Computed values

## GaN(0001) with 75 % F coverage relative to top-layer Ga, ligand transfer F* + Hacac → acac* + HF, which hands acac to a top Ga atom (originally bonded to 3 N and 3 F), 1.40 nm² surface cell
rev-vdW-DF2//r2SCAN+rVV10 results
remark: not checked against measurements; the polar slab has an unscreened field
energy of the most strongly bound state found (relative to the separated reactants): -2.66 eV